HSE06 ΔSCF on r2SCAN+rVV10 geometries run on amorphous Al2O3 surface with OH at an areal density of 7.2 nm⁻², surface Al atom (bonded to 5 O, and to Cl of the adsorbate; 1.9 Å below the adsorbate-free surface's top heavy atom) beside intact adsorbed InCl3, adsorbate coverage of 0.90 per nm² (remark: its lab check passed, but had no case like this; one small patch, and a learned potential made the glass; the surface is metastable, as it has a lower form; a bond of the surface opens) finished: core-level Al 2p3/2 binding-energy shift (relative to the substrate's own line) = 0.66 eV